DFT results

| Compound | Symmetry | Theory | States at the Fermi level per eV per atom of its element (Pd 4d) | States at the Fermi level per eV per atom of its element (Cu 3d) | States at the Fermi level per eV per atom of its element (Zn 3d) |
|---|---|---|---|---|---|
| Zn2Cu3Pd4 | P-3m1, trigonal | r²SCAN | 0.20 | 0.13 | 0.009 |